Calculated properties

Formula & Space group & System & Theory & Result \\
\hline
ScGa2 & P6/mmm & - & HSE06 & average DOS within approximately ±0.2 eV of the Fermi level 0.317 states/eV per atom; Fermi velocity averaged over the Fermi surface 7.001 10⁵ m/s \\
ordered Mg₀.₆Zn₀.₄O & R3̄m & biaxially strained by +0.8% in the (0001) plane & PET-OMAD-S (machine-learned potential) & elastic strain energy 1.396 meV/atom; mean in-plane stress σ_∥ (positive = tensile) 2.887 GPa \\